Calculated properties

B2 CsI(110) surface, 6.6 Å film
functional: DFT-PBE
surface energy per unit area: 0.10 J/m2

Hf2ZrSi3N8 in P1
functional: DFT-PBEsol
atomic volume: 11.5 A^3/atom

Ta8N5 in P4/mmm
functional: r2SCAN+rVV10
remark: doubtful: it includes the strain energy of another functional's geometry
ΔEf: -1.00 eV per atom

intermetallic MgAl2 in P-3m1
functional: DFT-PBEsol
a: 2.976 angstrom
c-axis length: 14.22 angstrom

intermetallic MnFe2CoNi2(001) surface in P2/m, 6.1 Å film
functional: DFT-PBE
mean density of states in a window of roughly ±0.2 eV centred on EF: 0.753 states/eV per atom
spin polarization P close to the Fermi level: -36.12 %
maximum site-projected spin moment: 3.242 μ_B

Mg2SSe in P4/mmm, (110) surface, 8.0 Å film
functional: r2SCAN+rVV10
conduction band minimum below the vacuum level: 2.83 eV

AlN, sheet
functional: DFT-HSE06
conduction band minimum below the vacuum level: 2.02 eV

ordered Ge0.5SiSn0.5C in P3m1, Al_Si center (site 2 of 4), 1 in 12
functional: DFT-PBE
mean density of states in a window of roughly ±0.4 eV centred on EF: 0.133 states/eV per atom

ordered Cd0.5Mg0.5S0.5Se0.5(11-20) surface in R3m, 4.2 Å film
functional: DFT-PBE
VBM depth below vacuum: 6.24 eV

CdSnP2 (cadmium tin phosphide) in R3m, Te_P center (next to 3 Cd and 1 Sn), 25% Te
functional: DFT-PBE
mean density of states in a window of roughly ±0.4 eV centred on EF: 0.271 states/eV per atom

δ′-NbN(10-10) surface, 5.1 Å film
functional: rev-vdW-DF2
mean density of states in a window of roughly ±0.2 eV centred on EF: 0.800 states/eV per atom

MoSTe in P-3m1, sheet, 3 layers
functional: PET-OMat-S+D3(BJ) (machine-learned potential)
cleavage energy: 0.56 J/m2